{"compound": "orthorhombic InGaN2 (010) [wurtzite (10-10)]/orthorhombic MgSiN2 (010)", "method": "r2SCAN+rVV10 with HSE06 band edges", "valence offset (film less substrate) [eV]": 0.166, "conduction offset (film less substrate) [eV]": -3.83}
{"compound": "CsCl-type NdZn (110)/orthorhombic ScGe (111) interface", "method": "r2SCAN+rVV10", "work of separation [J/m²]": 1.97, "shortest distance across [Å]": 2.53, "contact potential [eV]": -0.837}
{"compound": "Y2ZrN3", "space_group": "P-3m1", "method": "r2SCAN", "bulk modulus [GPa]": 200}
{"compound": "Fm-3m TiN(100) on P213 OsSi(100)", "method": "r2SCAN+rVV10 with HSE06 band edges", "remark": "this method failed a lab check: a barrier's change between two metals on one substrate", "electron barrier [eV]": 0.737, "hole barrier [eV]": 0.0573}
{"compound": "Zn3BeSe4", "space_group": "P-43m", "method": "derived from HSE06 and from an estimate of the branch point (r2SCAN)", "shifted height of the branch point above the conduction-band bottom [eV]": -1.394}
{"compound": "Nb3Ba gate electrode on a-HfO2", "method": "r2SCAN", "remark": "a learned potential made the glass; this method failed a lab check: effective work function on HfO₂", "effective work function [eV]": 3.27}
{"compound": "trigonal Ti6O (10-10)/hexagonal GaN (10-10) interface", "method": "r2SCAN+rVV10", "shortest distance across [Å]": 1.93, "interface dipole [eV]": -0.588}
{"compound": "SrSnO3/LaScO3 on CaZr0.5Sn0.5O3(001)", "method": "a dielectric-dependent hybrid+SOC", "hole barrier from the first layer into the second [eV]": -0.727, "calculated first layer's gap [eV]": 4.56, "calculated second layer's gap [eV]": 6.21}